DFT results

| formula | symmetry | functional | average self-force constant of Mg [N/m] | average self-force constant of Be [N/m] | average self-force constant of Se [N/m] |
|---|---|---|---|---|---|
| MgBe2Se3 | Cc, no. 9 | r²SCAN | 112 | 108 | 146 |